Calculated properties

With r2SCAN on r2SCAN+rVV10 geometries, we obtain for the adsorbed product of the step Sn-O-H* + HfCl4 → Sn-O-HfCl3* + HCl (earlier: SnCl4 binds at O-H and loses Cl as HCl, then H2O replaces the grafted group's Cl with OH, releasing HCl (three times)) on α-cristobalite SiO2(101) with 4.9 single silanols per nm² (coverage 0.61 per nm²) (remark: the product may have lower forms) a shift of the vacuum level by the adsorbate (relative to the adsorbate-free surface) of 0.04 eV.